formula, space group, method, formation energy [eV/atom]
orthorhombic AlBiO4, Cmcm, hybrid DFT (HSE06), -1.5
rhombohedral TaTe2H, R3m, r²SCAN+D3(BJ), -0.5